{"formula": "VIrSe4", "sg": "C2/m", "xc": "r²SCAN+rVV10", "total magnetic moment per atom [Bohr magnetons per atom]": 0.15}
{"formula": "C14H12CoN2O10", "sg": "P-1", "xc": "mTASK", "total magnetic moment per atom [Bohr magnetons per atom]": 0.08}
{"formula": "CuCo3AlTa", "sg": "R3m", "xc": "DFT-r2SCAN", "total magnetic moment per atom [Bohr magnetons per atom]": 0.67}
{"formula": "CrW2TiN4", "sg": "P3m1", "case": "ordered P3m1 structure with 4% unlike-atom pairs", "xc": "DFT-PBEsol", "total magnetic moment per atom [Bohr magnetons per atom]": 0.02}
{"formula": "PtCoLaSi2", "sg": "P4/nmm", "case": "collinear AFM, moments changing sign from one (100) plane to the next", "xc": "DFT-PBEsol", "remark": "doubtful", "total magnetic moment per atom [Bohr magnetons per atom]": 0.00}
{"formula": "Mn2PtIn3", "sg": "P4/mmm", "xc": "DFT-r2SCAN", "total magnetic moment per atom [Bohr magnetons per atom]": 1.20}
{"formula": "Cr2TaNbC4", "sg": "Imma", "case": "Imma order with 46% unlike pairs", "xc": "DFT-r2SCAN", "total magnetic moment per atom [Bohr magnetons per atom]": 0.56}
{"formula": "MnFe3Ga4", "sg": "P4/mmm", "case": "on the lattice of MnFe3Al4", "xc": "r²SCAN+rVV10", "remark": "doubtful: the cells may be in different spin or electronic states, so their differences needn't come from the stated change", "total magnetic moment per atom [Bohr magnetons per atom]": 1.16}
{"formula": "SnAlFe14", "sg": "Cmmm", "xc": "DFT-PBEsol", "total magnetic moment per atom [Bohr magnetons per atom]": 1.86}
{"formula": "Mn3CoFe2", "sg": "P2/m", "case": "under biaxial strain of -1.5% in the (010) plane, other dimensions fixed", "xc": "DFT-PBEsol", "total magnetic moment per atom [Bohr magnetons per atom]": 0.00}
{"formula": "RuInF6", "sg": "R-3m", "xc": "WC", "remark": "not the ground state", "total magnetic moment per atom [Bohr magnetons per atom]": 0.37}
{"formula": "CuSiO3", "sg": "Pmma", "case": "biaxial ε∥ = -2.4%, (001) plane", "xc": "PBE0", "remark": "not the ground state", "total magnetic moment per atom [Bohr magnetons per atom]": 0.20}